With PBEsol on r²SCAN geometries, we obtain for the model's 29 Al atoms bonded to four O in the amorphous Al2O3 in a stack of Mo(110)/amorphous Al₂O₃/Mo(110) with an excess of 6.2 O atoms nm⁻² (remark: atoms' shifts narrowly missed their lab check; one small model of the interface; the stack has a lower, rebuilt form; the shift's zero is unsure by a few tenths of an eV; the frozen core made Al's shifts 12% off in test molecules) an avg. initial-state Al 2p BE shift vs. the mean BE in a-Al₂O₃, 3–5.5 Å from the metal of -0.06 eV, a lower end of the range of initial-state Al 2p XPS shifts relative to the mean line 3 to 5.5 Å away from the metal in amorphous Al₂O₃ of -0.63 eV and a highest aluminum 2p core-level binding-energy shift (initial state) from the average over the amorphous Al₂O₃ region 3 to 5.5 Å from the metal of 0.44 eV.